{"formula": "amorphous In-Zn mixed oxide with a molar In-to-Zn ratio of 1:2", "case": "Zn atom (bonded to 4 O; 3.63 Å from the defect) at an O vacancy holding one H (charge +1; as H on metal; the missing O was bonded to 2 In and 2 Zn; nearest metals Zn at 1.9 Å, In at 2.1 Å, In at 2.2 Å, Zn at 2.7 Å and Zn at 3.4 Å)", "xc": "LAK on r2SCAN geometries", "remark": "such values missed their lab check; a learned potential made the glass; includes a lasting rearrangement of the glass", "electric quadrupole interaction constant C_Q(⁶⁷Zn) [MHz]": 13.3}
{"formula": "amorphous In-Zn mixed oxide with a molar In-to-Zn ratio of 1:3", "case": "Zn atom (bonded to 4 O; 3.78 Å from the defect) at an O vacancy with one H 3.4 Å away (charge -1; as H on metal; the missing O was bonded to 4 Zn; the metals nearest to the vacant site are In at 1.8 Å, Zn at 1.9 Å, Zn at 1.9 Å, Zn at 2.7 Å and Zn at 3.1 Å)", "xc": "LAK on r2SCAN geometries", "remark": "such values missed their lab check; a learned potential made the glass; it may ionize in a larger cell; metals trap two of the electrons, and in HSE06 such forms are almost never as stable as charge +1; the sign means little, as η is near 1", "electric quadrupole interaction constant C_Q(⁶⁷Zn) [MHz]": 12.8}
{"formula": "a-InGaZnO (In:Ga:Zn = 1:4:1)", "case": "Zn atom (bonded to 5 O; 3.44 Å from the defect) at an O vacancy holding one H (charge +1; as H on metal; the missing O was bonded to 2 Ga and 1 Zn; nearest metals Ga at 1.9 Å, Ga at 1.9 Å, Zn at 2.3 Å, Zn at 3.6 Å and Zn at 3.7 Å)", "xc": "HSE06 on r2SCAN geometries", "remark": "such values missed their lab check; a learned potential made the glass", "electric quadrupole interaction constant C_Q(⁶⁷Zn) [MHz]": 24.2}
{"formula": "amorphous Ga-Zn mixed oxide with a molar Ga-to-Zn ratio of 2:1", "case": "Zn atom (bonded to 4 O; 3.88 Å from the defect) at an O vacancy holding one H (charge -1; as H on metal; the missing O was bonded to 3 Ga; nearest metals Ga at 1.2 Å, Ga at 1.8 Å, Ga at 2.8 Å, Ga at 2.9 Å and Zn at 3.5 Å)", "xc": "LAK on r2SCAN geometries", "remark": "such values missed their lab check; a learned potential made the glass; metals trap two of the electrons", "electric quadrupole interaction constant C_Q(⁶⁷Zn) [MHz]": -19.0}